Simulation summary

Task: estimate the rev-vdW-DF2 result for BH2OC(CH3)(CHC(CH3)(O))* on Ru(10-15) (remark: this method missed its lab check on binding energies).
Answer: adsorption Gibbs free energy ΔG_ads(T, p) at T = 200 °C and p = 10 Pa, harmonic approximation -1.76 eV, adsorption Gibbs free energy ΔG_ads(T, p) at T = 300 °C and p = 10 Pa, harmonic approximation -1.45 eV and adsorption Gibbs free energy ΔG_ads(T, p) at T = 400 °C and p = 10 Pa, harmonic approximation -1.14 eV

Q: What does rev-vdW-DF2 give for MoF3 adsorbed on Mo/Si-terminated tetragonal MoSi2(110) (remark: this method missed its lab check on binding energies)?
A: The adsorption Gibbs free energy ΔG_ads(T, p) at T = 200 °C and p = 10 Pa, harmonic approximation is -2.62 eV, the adsorption Gibbs free energy ΔG_ads(T, p) at T = 300 °C and p = 10 Pa, harmonic approximation is -2.34 eV and the adsorption Gibbs free energy ΔG_ads(T, p) at T = 400 °C and p = 10 Pa, harmonic approximation is -2.07 eV.

Q: What does RPBE//rev-vdW-DF2 give for BH2OC(CH3)(CHC(CH3)(O))* on Mo(110) (remark: the same calculation in rev-vdW-DF2 missed its lab check on binding energies)?
A: The adsorption Gibbs free energy ΔG_ads(T, p) at T = 200 °C and p = 10 Pa, harmonic approximation is 0.07 eV, the adsorption Gibbs free energy ΔG_ads(T, p) at T = 300 °C and p = 10 Pa, harmonic approximation is 0.40 eV and the adsorption Gibbs free energy ΔG_ads(T, p) at T = 400 °C and p = 10 Pa, harmonic approximation is 0.72 eV.

Task: estimate the r2SCAN+rVV10//rev-vdW-DF2 result for atomic Zn on Rh(111) (remark: the same calculation in rev-vdW-DF2 missed its lab check on binding energies; the slab's lower magnetic state isn't used).
Answer: adsorption Gibbs free energy ΔG_ads(T, p) at T = 200 °C and p = 10 Pa, harmonic approximation -1.16 eV, adsorption Gibbs free energy ΔG_ads(T, p) at T = 300 °C and p = 10 Pa, harmonic approximation -0.96 eV and adsorption Gibbs free energy ΔG_ads(T, p) at T = 400 °C and p = 10 Pa, harmonic approximation -0.76 eV

Task: estimate the RPBE//rev-vdW-DF2 result for atomic Cl on Ni(111) (remark: the same calculation in rev-vdW-DF2 missed its lab check on binding energies).
Answer: adsorption Gibbs free energy ΔG_ads(T, p) at T = 200 °C and p = 10 Pa, harmonic approximation -2.03 eV, adsorption Gibbs free energy ΔG_ads(T, p) at T = 300 °C and p = 10 Pa, harmonic approximation -1.82 eV and adsorption Gibbs free energy ΔG_ads(T, p) at T = 400 °C and p = 10 Pa, harmonic approximation -1.61 eV

Task: estimate the r2SCAN+rVV10//rev-vdW-DF2 result for SiH3N(CH3)2 adsorbed on Si/Ti-terminated C54-TiSi2(131) (axes a < b < c) (remark: the same calculation in rev-vdW-DF2 missed its lab check on binding energies; some starts fell apart, so it may be short-lived).
Answer: adsorption Gibbs free energy ΔG_ads(T, p) at T = 200 °C and p = 10 Pa, harmonic approximation -0.56 eV, adsorption Gibbs free energy ΔG_ads(T, p) at T = 300 °C and p = 10 Pa, harmonic approximation -0.27 eV and adsorption Gibbs free energy ΔG_ads(T, p) at T = 400 °C and p = 10 Pa, harmonic approximation 0.01 eV

Q: What does rev-vdW-DF2 give for CH3NH2 adsorbed on Co(0001) (remark: this method missed its lab check on binding energies)?
A: The adsorption Gibbs free energy ΔG_ads(T, p) at T = 200 °C and p = 10 Pa, harmonic approximation is 0.18 eV, the adsorption Gibbs free energy ΔG_ads(T, p) at T = 300 °C and p = 10 Pa, harmonic approximation is 0.43 eV and the adsorption Gibbs free energy ΔG_ads(T, p) at T = 400 °C and p = 10 Pa, harmonic approximation is 0.67 eV.

Q: What does RPBE//rev-vdW-DF2 give for CH3CCH adsorbed on Cu(111) (remark: the same calculation in rev-vdW-DF2 missed its lab check on binding energies)?
A: The adsorption Gibbs free energy ΔG_ads(T, p) at T = 200 °C and p = 10 Pa, harmonic approximation is 0.77 eV, the adsorption Gibbs free energy ΔG_ads(T, p) at T = 300 °C and p = 10 Pa, harmonic approximation is 1.03 eV and the adsorption Gibbs free energy ΔG_ads(T, p) at T = 400 °C and p = 10 Pa, harmonic approximation is 1.28 eV.

Q: What does RPBE//rev-vdW-DF2 give for CO2 adsorbed on N-terminated ε-TaN(10-11) (remark: the same calculation in rev-vdW-DF2 missed its lab check on binding energies)?
A: The adsorption Gibbs free energy ΔG_ads(T, p) at T = 200 °C and p = 10 Pa, harmonic approximation is -0.35 eV, the adsorption Gibbs free energy ΔG_ads(T, p) at T = 300 °C and p = 10 Pa, harmonic approximation is -0.10 eV and the adsorption Gibbs free energy ΔG_ads(T, p) at T = 400 °C and p = 10 Pa, harmonic approximation is 0.16 eV.

Q: What does rev-vdW-DF2 give for CH3I adsorbed on Al-terminated Al3Ta(110) (remark: this method missed its lab check on binding energies)?
A: The adsorption Gibbs free energy ΔG_ads(T, p) at T = 200 °C and p = 10 Pa, harmonic approximation is 0.62 eV, the adsorption Gibbs free energy ΔG_ads(T, p) at T = 300 °C and p = 10 Pa, harmonic approximation is 0.84 eV and the adsorption Gibbs free energy ΔG_ads(T, p) at T = 400 °C and p = 10 Pa, harmonic approximation is 1.05 eV.

Task: estimate the r2SCAN+rVV10//rev-vdW-DF2 result for C2H2 adspecies on the Si termination of NiSi2(111) (remark: the same calculation in rev-vdW-DF2 missed its lab check on binding energies).
Answer: adsorption Gibbs free energy ΔG_ads(T, p) at T = 200 °C and p = 10 Pa, harmonic approximation -0.82 eV, adsorption Gibbs free energy ΔG_ads(T, p) at T = 300 °C and p = 10 Pa, harmonic approximation -0.56 eV and adsorption Gibbs free energy ΔG_ads(T, p) at T = 400 °C and p = 10 Pa, harmonic approximation -0.30 eV

Task: estimate the RPBE//rev-vdW-DF2 result for AlCp adsorbed on Al/Ir-terminated IrAl(110) (remark: the same calculation in rev-vdW-DF2 missed its lab check on binding energies).
Answer: adsorption Gibbs free energy ΔG_ads(T, p) at T = 200 °C and p = 10 Pa, harmonic approximation -1.41 eV, adsorption Gibbs free energy ΔG_ads(T, p) at T = 300 °C and p = 10 Pa, harmonic approximation -1.16 eV and adsorption Gibbs free energy ΔG_ads(T, p) at T = 400 °C and p = 10 Pa, harmonic approximation -0.92 eV

Task: estimate the optB88-vdW//rev-vdW-DF2 result for O2/NiSi(111) with mixed Ni/Si termination (remark: the same calculation in rev-vdW-DF2 missed its lab check on binding energies).
Answer: adsorption Gibbs free energy ΔG_ads(T, p) at T = 200 °C and p = 10 Pa, harmonic approximation -2.05 eV, adsorption Gibbs free energy ΔG_ads(T, p) at T = 300 °C and p = 10 Pa, harmonic approximation -1.80 eV and adsorption Gibbs free energy ΔG_ads(T, p) at T = 400 °C and p = 10 Pa, harmonic approximation -1.56 eV

Task: estimate the rev-vdW-DF2 result for CH2NH adsorbed on Co/Si-terminated CoSi(100) (remark: this method missed its lab check on binding energies).
Answer: adsorption Gibbs free energy ΔG_ads(T, p) at T = 200 °C and p = 10 Pa, harmonic approximation -0.61 eV, adsorption Gibbs free energy ΔG_ads(T, p) at T = 300 °C and p = 10 Pa, harmonic approximation -0.34 eV and adsorption Gibbs free energy ΔG_ads(T, p) at T = 400 °C and p = 10 Pa, harmonic approximation -0.07 eV

Task: estimate the rev-vdW-DF2 result for CH2CHCHCH2 adsorbed on Ir(111) (remark: this method missed its lab check on binding energies).
Answer: adsorption Gibbs free energy ΔG_ads(T, p) at T = 200 °C and p = 10 Pa, harmonic approximation -0.98 eV, adsorption Gibbs free energy ΔG_ads(T, p) at T = 300 °C and p = 10 Pa, harmonic approximation -0.68 eV and adsorption Gibbs free energy ΔG_ads(T, p) at T = 400 °C and p = 10 Pa, harmonic approximation -0.39 eV